When monoclinic Co2Ni8Zn (space group C2/m) is calculated with HISS (remark: doubtful: the cells may be in different spin or electronic states, so their differences needn't come from the stated change), the net magnetization is 0.84 μB/atom. We ran optPBE-vdW on a (010) slab of monoclinic SrAgVTe3 (space group P21/m) (8.4 Å film) and found that its largest local magnetic moment (spin contribution) is 2.176 Bohr magnetons. When a (100) slab of tetragonal LaIrGe2Si (space group I4mm) (6.6 Å film) is calculated with vdW-DF2 (remark: doubtful), the D(E) averaged from about 0.2 eV below to about 0.2 eV above EF is 0.423 states/eV per atom. We ran MS0 on a (001) slab of tetragonal BaPt4Si4 (space group I4/m) (6.9 Å film) and found that its E_vac − EF is 4.09 eV.